- diamond-cubic C, diffusion of interstitial lithium, q = +1: HSE06 migration energy for three-dimensional diffusion 1.92 eV
- RbFe(SeO3)(SeO4) [R-3m, no. 166], (10-110)-oriented surface, terminated by O over O, O and Se: r2SCAN+U filled surface-state level above E_v 0.83 eV, isotropic part of the surface stress tensor (positive for tension) 0.9 N/m
- zircon-type HfSiO4, diffusion of interstitial tin, q = +4: HSE06 ΔE_m ([0 0 1] direction) 1.42 eV
- Ge, aluminum–arsenic defect pair (Al_Ge–As_Ge): HSE06 (remark: shallow levels aren't counted) sole stable charge state q 0 e